Calculated properties

At the r²SCAN level, B4 C2 Co1 Ir3 La2 (P42/mcm) shows a calculated band-gap energy of 0.00 eV.
At the r²SCAN level, the Co-Mn-Ni compound CoMnNi4 (Pm) shows a net spin moment of 1.37 μ_B/atom.